{"formula": "RhSn3", "sg": "Cmce", "xc": "r2SCAN", "K0 [GPa]": 87}
{"formula": "FeCo2Si6", "sg": "I4/mmm, tetragonal", "xc": "r2SCAN", "K0 [GPa]": 176}
{"formula": "wurtzite cadmium sulfide", "xc": "r2SCAN", "K0 [GPa]": 60, "experiment": "bulk modulus = 64.3 GPa"}
{"formula": "AgAuSb2Te4", "sg": "C2/c", "xc": "r2SCAN", "K0 [GPa]": 20}
{"formula": "Pt2US4", "sg": "I41/a, tetragonal", "xc": "r2SCAN", "K0 [GPa]": 104}
{"formula": "Mn2Ge3O8", "sg": "C2/m", "xc": "r2SCAN+U", "K0 [GPa]": 165}
{"formula": "LiPd4O5", "sg": "P2/m, monoclinic", "xc": "r2SCAN", "K0 [GPa]": 145}
{"formula": "TiNb3C3", "sg": "Pm-3m, cubic", "xc": "PBEsol", "K0 [GPa]": 272}
{"formula": "CsSnBi", "sg": "Cmc21, orthorhombic", "xc": "r2SCAN", "K0 [GPa]": 10}
{"formula": "Mn3Te", "sg": "P-1, triclinic", "xc": "r2SCAN", "K0 [GPa]": 48}
{"formula": "LiGaSb2", "sg": "Pca21, orthorhombic", "xc": "r2SCAN+rVV10", "K0 [GPa]": 41}
{"formula": "Co7As", "sg": "P-6m2, hexagonal", "xc": "r2SCAN", "K0 [GPa]": 196}